Calculated properties

- FeCa2O3Br in P4/nmm: PBEsol+DMFT at 600 K, paramagnetic maximum DMFT instantaneous local moment √⟨m_z²⟩ 4.65 μB, largest long-lived local moment of the paramagnet along a single axis from dynamical mean-field theory 4.6 μB, DMFT band gap in the paramagnetic phase 2.5 eV